Computed values

| Crystal | System | Method | Remark | ¹⁷O QCC (C_Q) [MHz] | Quadrupolar asymmetry parameter η<sub>Q</sub> |
|---|---|---|---|---|---|
| amorphous In-Ga-Zn oxide (In:Ga:Zn = 3:2:1) | O atom (bonded to 1 Ga and 2 Zn; 3.10 Å from the defect) at an O vacancy holding one H (charge -1; as H on metal; the missing O was bonded to 1 In, 1 Ga and 1 Zn; nearest metals In at 1.9 Å, Ga at 2.0 Å, Zn at 2.4 Å, In at 2.5 Å and Ga at 3.0 Å) | r2SCAN | such values missed their lab check; a learned potential made the glass; it may ionize in a larger cell; metals trap two of the electrons, and in HSE06 such forms are almost never as stable as charge +1; includes a lasting rearrangement of the glass | 4.13 | 0.39 |
| amorphous InGaZnO_x (In/Ga/Zn molar ratio 1/3/2) | O atom (bonded to 2 Ga and 1 Zn; 2.78 Å from the defect) (the higher in coupling of 2 such) at interstitial H (charge +1; as a hydroxyl; nearest metals Ga at 2.3 Å, Ga at 2.4 Å, Zn at 2.5 Å, Zn at 2.9 Å and Ga at 3.1 Å) | r2SCAN | such values missed their lab check; a learned potential made the glass; includes a lasting rearrangement of the glass | 5.97 | 0.40 |